Q: What does r2SCAN give for Ge2NiPd [Pmc21] (remark: doubtful: it includes the strain energy of another functional's geometry)?
A: The E_f is -0.32 eV per atom.

Task: estimate the PET-OMat-S (machine-learned potential) result for N6NbTa5 [Cm].
Answer: E_f -1.17 eV per atom

Q: What does r2SCAN give for CaCl3Hg [R3c]?
A: The E_f is -1.69 eV per atom.

Q: What does WC give for Co2Fe5NiPt2 [P4/mmm] (remark: doubtful: it includes the strain energy of another functional's geometry)?
A: The E_f is -0.06 eV per atom.

Task: estimate the PBE result for Ba2O6TiZr [P4mm] (remark: doubtful: it includes the strain energy of another functional's geometry).
Answer: E_f -3.16 eV per atom

Task: estimate the PET-MAD-S 1.6 (machine-learned potential) result for KAgSnF6 [F-43m].
Answer: E_f -2.49 eV per atom

Q: What does vdW-DF-C09 give for Cu2In2S3Se [C2]?
A: The E_f is -0.56 eV per atom.

Task: estimate the r²SCAN+rVV10 result for As4SSe [P-3m1] (remark: doubtful: it includes the strain energy of another functional's geometry).
Answer: E_f -0.02 eV per atom

Q: What does PBE give for Al2CuRu [P4/mmm] (remark: doubtful: it includes the strain energy of another functional's geometry)?
A: The E_f is -0.50 eV per atom.

Task: estimate the PBE result for InBP2 [P3m1].
Answer: E_f 0.17 eV per atom

Q: What does RPBE give for Hf2NP [R-3m]?
A: The E_f is -1.25 eV per atom.

Task: estimate the PET-OMAD-S (machine-learned potential) result for Cd2S2SeSn [P3m1].
Answer: E_f -0.42 eV per atom